First-principles data

Formula & lab value & Method & Remark & n-type SBH [eV] & p-type SBH [eV] \\
\hline
Ag on top of GaAs (110) & Ag on GaAs: Schottky barrier for electrons 0.88 eV (298 K, vacuum-cleaved surface, photoresponse), Schottky barrier for holes 0.44 eV (300 K, p-type) & r²SCAN with HSE06 band edges & this method failed a lab check: a barrier's change between two contacts on one III–V crystal; this method failed a lab check: a barrier's change between two nitrides or other such compounds on Si or Ge & 0.726 & 0.500 \\
P63/mmc NiAs(10-10) on Pnma YAlO3(110), fit 2 & - & r²SCAN+rVV10 with HSE06 band edges & this method failed a lab check: a barrier's change between two metals on one substrate & 3.26 & 4.09 \\
rhombohedral Y2C (0001)/rhombohedral MgAl2Se4 (0001) interface & - & r²SCAN+rVV10 with HSE06 band edges & this method failed a lab check: a barrier's change between two metals on one substrate & 0.430 & 1.53 \\
hexagonal Zr (0001)/orthorhombic LaBO3 (011) interface, fit 2 & - & r²SCAN+rVV10 with HSE06 band edges & this method failed a lab check: a barrier's change between two metals on one substrate & 1.65 & 5.09 \\
L12 VRh3 (110)/monoclinic La2Si2O7 (011) interface & - & r²SCAN+rVV10 with HSE06 band edges & this method failed a lab check: a barrier's change between two metals on one substrate & 3.11 & 3.83 \\
Fm-3m TaC(100) on R-3m B(01-12) & - & r²SCAN+rVV10 with HSE06 band edges & this method failed a lab check: a barrier's change between two metals on one substrate & 1.43 & 0.622 \\
A15 Nb3Te (110)/cubic pyrochlore Ca2Ta2O7 (110) interface & - & r²SCAN+rVV10 with HSE06 band edges & this method failed a lab check: a barrier's change between two metals on one substrate & 1.15 & 2.56 \\
hexagonal Zr (0001)/monoclinic In2Ge2O7 (110) interface & - & r²SCAN+rVV10 with HSE06 band edges & this method failed a lab check: a barrier's change between two metals on one substrate & -0.272 & 4.15 \\
Zr5Si3 on Si(001) & - & r²SCAN with HSE06 band edges & this method failed a lab check: a barrier's change on adding atoms & 0.282 & 0.837 \\
W on CdS(0001) & - & r²SCAN with HSE06 band edges & this method failed a lab check: a barrier's change between two contacts on one III–V crystal; this method failed a lab check: a barrier's change between two nitrides or other such compounds on Si or Ge & -0.172 & 2.34 \\
orthorhombic MoGe2 (101)/cubic CdS (110) interface & - & r²SCAN+rVV10 with HSE06 band edges & this method failed a lab check: a barrier's change between two metals on one substrate & 0.261 & 1.85 \\
cubic TiC (100)/rhombohedral La2GeI2 (0001) interface & - & r²SCAN+rVV10 with HSE06 band edges & this method failed a lab check: a barrier's change between two metals on one substrate & 0.116 & 0.520 \\
Fm-3m Au(111) on P-3m1 Nd2O2Se(0001) & - & r²SCAN+rVV10 with HSE06 band edges & this method failed a lab check: a barrier's change between two metals on one substrate; 4f levels left out & 2.10 & 0.881 \\
Cr3Si on In2AsP(110) & - & r²SCAN with HSE06 band edges & this method failed a lab check: a barrier's change between two contacts on one III–V crystal; this method failed a lab check: a barrier's change between two nitrides or other such compounds on Si or Ge & -0.360 & 1.11 \\
cubic MgAg (100)/polar orthorhombic ZrO2 (100) interface & - & r²SCAN+rVV10 with HSE06 band edges & this method failed a lab check: a barrier's change between two metals on one substrate & 0.770 & 4.73 \\
face-centered cubic Al (100)/cubic PbTiO3 (100) interface & - & r²SCAN+rVV10 with HSE06 band edges & this method failed a lab check: a barrier's change between two metals on one substrate & 0.150 & 2.56 \\